Calculations on silver indium tungsten oxide (AgInW₂O₈) (space group No. 13) with r²SCAN yield a rms displacement along one axis at 0 K (Ag) of 0.045 Å, a rms displacement along one axis at 0 K (In) of 0.034 Å, a rms displacement along one axis at 0 K (W) of 0.028 Å and a rms displacement along one axis at 0 K (O) of 0.056 Å.

With r²SCAN, we obtain for Y₄Ti₃GeO₁₄ (space group No. 166) a rms displacement along one axis at 0 K (Y) of 0.042 Å, a rms displacement along one axis at 0 K (Ti) of 0.042 Å, a rms displacement along one axis at 0 K (Ge) of 0.033 Å and a rms displacement along one axis at 0 K (O) of 0.054 Å.

Calculations on CuZrF₆·4H₂O (space group No. 14) with r2SCAN+rVV10 yield a rms displacement along one axis at 0 K (Cu) of 0.048 Å, a rms displacement along one axis at 0 K (Zr) of 0.041 Å, a rms displacement along one axis at 0 K (O) of 0.073 Å, a rms displacement along one axis at 0 K (H) of 0.144 Å and a rms displacement along one axis at 0 K (F) of 0.076 Å.

Calculations on Cs₂NaAgF₆ (space group No. 225) with r²SCAN yield a rms displacement along one axis at 0 K (Cs) of 0.044 Å, a rms displacement along one axis at 0 K (Na) of 0.066 Å, a rms displacement along one axis at 0 K (Ag) of 0.037 Å and a rms displacement along one axis at 0 K (F) of 0.070 Å.

With r2SCAN+U, we obtain for La3FeO7 (space group Cmcm) a rms displacement along one axis at 0 K (La) of 0.036 Å, a rms displacement along one axis at 0 K (Fe) of 0.038 Å and a rms displacement along one axis at 0 K (O) of 0.061 Å.

With r²SCAN, we obtain for SrAuSi₃ (space group No. 107) a rms displacement along one axis at 0 K (Sr) of 0.043 Å, a rms displacement along one axis at 0 K (Au) of 0.033 Å and a rms displacement along one axis at 0 K (Si) of 0.053 Å.

Calculations on D03 triiron silicide with r²SCAN yield a rms displacement along one axis at 0 K (Fe) of 0.040 Å and a rms displacement along one axis at 0 K (Si) of 0.052 Å.

With r²SCAN, we obtain for Na₃AgS₂ (space group No. 72) a rms displacement along one axis at 0 K (Na) of 0.071 Å, a rms displacement along one axis at 0 K (Ag) of 0.054 Å and a rms displacement along one axis at 0 K (S) of 0.057 Å.

Calculations on BaNb₈O₁₄ (space group No. 55) with r²SCAN yield a rms displacement along one axis at 0 K (Ba) of 0.036 Å, a rms displacement along one axis at 0 K (Nb) of 0.030 Å and a rms displacement along one axis at 0 K (O) of 0.053 Å.

Calculations on CsVF4 (space group P2/c) with r2SCAN+U yield a rms displacement along one axis at 0 K (Cs) of 0.047 Å, a rms displacement along one axis at 0 K (V) of 0.040 Å and a rms displacement along one axis at 0 K (F) of 0.069 Å.

With r2SCAN+rVV10, we obtain for Tl₃Ca₂USe₆ (space group No. 12) a rms displacement along one axis at 0 K (Tl) of 0.045 Å, a rms displacement along one axis at 0 K (Ca) of 0.053 Å, a rms displacement along one axis at 0 K (U) of 0.030 Å and a rms displacement along one axis at 0 K (Se) of 0.045 Å.

Calculations on B₄TeO₈ (space group No. 15) with r²SCAN yield a rms displacement along one axis at 0 K (B) of 0.049 Å, a rms displacement along one axis at 0 K (Te) of 0.033 Å and a rms displacement along one axis at 0 K (O) of 0.049 Å.

With r²SCAN, we obtain for Nd3NiAlS7 (space group P63) a rms displacement along one axis at 0 K (Nd) of 0.037 Å, a rms displacement along one axis at 0 K (Ni) of 0.047 Å, a rms displacement along one axis at 0 K (Al) of 0.051 Å and a rms displacement along one axis at 0 K (S) of 0.051 Å.

With r2SCAN+rVV10, we obtain for half-Heusler CePdBi a rms displacement along one axis at 0 K (Ce) of 0.034 Å, a rms displacement along one axis at 0 K (Pd) of 0.043 Å and a rms displacement along one axis at 0 K (Bi) of 0.032 Å.

With r2SCAN+U, we obtain for MgMnSiO₅ (space group No. 2) a rms displacement along one axis at 0 K (Mg) of 0.061 Å, a rms displacement along one axis at 0 K (Mn) of 0.034 Å, a rms displacement along one axis at 0 K (Si) of 0.039 Å and a rms displacement along one axis at 0 K (O) of 0.053 Å.

With r2SCAN+rVV10, we obtain for Sr₆Te₃SeS₂ (space group No. 12) a rms displacement along one axis at 0 K (Sr) of 0.044 Å, a rms displacement along one axis at 0 K (Te) of 0.040 Å, a rms displacement along one axis at 0 K (Se) of 0.045 Å and a rms displacement along one axis at 0 K (S) of 0.056 Å.